- SiH4 adsorbed at the a-SiO2 surface with an F density of 4.1 per nm², molecularly adsorbed at 0.69 per nm²: rev-vdW-DF2//r²SCAN+rVV10 (remark: not checked against measurements; one small patch, and a learned potential made the glass; the surface is metastable, as it has a lower form) adsorption energy, defined as E(adsorbate/surface) − E(surface) − E(free adsorbate) -0.26 eV
- Fe interstitial within a freestanding 2H-WSe2 monolayer: HSE06 (remark: the same atoms are lower as another defect; such values missed their lab check) trap level Et − Ev (2+/1+) -0.45 eV, trap depth Ec − Et (2+/1+) 2.53 eV, ε(+2/+1) − E_vac -5.93 eV, trap level Et − Ev (1+/0) 0.64 eV, trap depth Ec − Et (1+/0) 1.43 eV, ε(+1/0) − E_vac -4.83 eV